First-principles data

Calculations on tetragonal Sr5GeSi2 (space group No. 140) with r2SCAN (remark: metallic, and in good metals electrons carry most of the heat) yield a Pugh ratio (K/G) of 1.42, a longitudinal sound velocity of 4.23 km s⁻¹, a S-wave velocity V_S of 2.55 km s⁻¹, a mean acoustic wave velocity of 2.81 km s⁻¹, a characteristic Debye temperature Θ of 263 K and a minimum phonon thermal conductivity of 0.51 W/m·K.
With r2SCAN, we obtain for tetragonal Sc2TiRh5B2 (space group No. 127) (remark: metallic, and in good metals electrons carry most of the heat) a Pugh ratio (K/G) of 2.01, a longitudinal sound velocity of 6.53 km s⁻¹, a S-wave velocity V_S of 3.57 km s⁻¹, a mean acoustic wave velocity of 3.98 km s⁻¹, a characteristic Debye temperature Θ of 499 K and a minimum phonon thermal conductivity of 1.3 W/m·K.
Calculations on trigonal Zr3Ag2Zn4 (space group No. 164) with r2SCAN (remark: metallic, and in good metals electrons carry most of the heat) yield a Pugh ratio (K/G) of 3.46, a longitudinal sound velocity of 4.44 km s⁻¹, a S-wave velocity V_S of 2.03 km s⁻¹, a mean acoustic wave velocity of 2.29 km s⁻¹, a characteristic Debye temperature Θ of 262 K and a minimum phonon thermal conductivity of 0.70 W/m·K.
Calculations on orthorhombic CuAsTe (space group No. 62) with r2SCAN (remark: metallic, and in good metals electrons carry most of the heat) yield a Pugh ratio (K/G) of 2.61, a longitudinal sound velocity of 3.91 km s⁻¹, a S-wave velocity V_S of 1.97 km s⁻¹, a mean acoustic wave velocity of 2.21 km s⁻¹, a characteristic Debye temperature Θ of 226 K and a minimum phonon thermal conductivity of 0.51 W/m·K.
With r2SCAN+rVV10, we obtain for rhombohedral InSbTe3 (space group No. 160) a Pugh ratio (K/G) of 2.79, a longitudinal sound velocity of 2.65 km s⁻¹, a S-wave velocity V_S of 1.31 km s⁻¹, a mean acoustic wave velocity of 1.47 km s⁻¹, a characteristic Debye temperature Θ of 137 K and a minimum phonon thermal conductivity of 0.29 W/m·K.
Calculations on cubic LiCo5S8 (space group No. 216) with r2SCAN (remark: metallic, and in good metals electrons carry most of the heat) yield a Pugh ratio (K/G) of 2.43, a longitudinal sound velocity of 5.92 km s⁻¹, a S-wave velocity V_S of 3.05 km s⁻¹, a mean acoustic wave velocity of 3.42 km s⁻¹, a characteristic Debye temperature Θ of 410 K and a minimum phonon thermal conductivity of 1.1 W/m·K.
With r2SCAN, we obtain for monoclinic Ag2In2SnS6 (space group No. 12) a Pugh ratio (K/G) of 2.01, a longitudinal sound velocity of 3.54 km s⁻¹, a S-wave velocity V_S of 1.94 km s⁻¹, a mean acoustic wave velocity of 2.16 km s⁻¹, a characteristic Debye temperature Θ of 230 K and a minimum phonon thermal conductivity of 0.53 W/m·K.
With r2SCAN, we obtain for NbRuRhGa (space group I-4m2) (remark: metallic, and in good metals electrons carry most of the heat) a Pugh ratio (K/G) of 2.56, a longitudinal sound velocity of 5.91 km s⁻¹, a S-wave velocity V_S of 2.99 km s⁻¹, a mean acoustic wave velocity of 3.36 km s⁻¹, a characteristic Debye temperature Θ of 408 K and a minimum phonon thermal conductivity of 1.1 W/m·K.
With r2SCAN+rVV10, we obtain for cubic Au3TaSe4 (space group No. 215) a Pugh ratio (K/G) of 2.13, a longitudinal sound velocity of 2.61 km s⁻¹, a S-wave velocity V_S of 1.40 km s⁻¹, a mean acoustic wave velocity of 1.57 km s⁻¹, a characteristic Debye temperature Θ of 155 K and a minimum phonon thermal conductivity of 0.33 W/m·K.
With r2SCAN, we obtain for Gd3GaO (space group Pm-3m) (remark: metallic, and in good metals electrons carry most of the heat) a Pugh ratio (K/G) of 1.76, a longitudinal sound velocity of 4.18 km s⁻¹, a S-wave velocity V_S of 2.37 km s⁻¹, a mean acoustic wave velocity of 2.64 km s⁻¹, a characteristic Debye temperature Θ of 283 K and a minimum phonon thermal conductivity of 0.64 W/m·K.
With r2SCAN+rVV10, we obtain for orthorhombic ordered Sr0.75Ca0.25S (space group No. 65) a Pugh ratio (K/G) of 1.50, a longitudinal sound velocity of 5.57 km s⁻¹, a S-wave velocity V_S of 3.31 km s⁻¹, a mean acoustic wave velocity of 3.67 km s⁻¹, a characteristic Debye temperature Θ of 368 K and a minimum phonon thermal conductivity of 0.77 W/m·K.
With r2SCAN, we obtain for V2CrRh (space group P4/mmm) (remark: metallic, and in good metals electrons carry most of the heat) a Pugh ratio (K/G) of 1.76, a longitudinal sound velocity of 5.84 km s⁻¹, a S-wave velocity V_S of 3.32 km s⁻¹, a mean acoustic wave velocity of 3.69 km s⁻¹, a characteristic Debye temperature Θ of 466 K and a minimum phonon thermal conductivity of 1.2 W/m·K.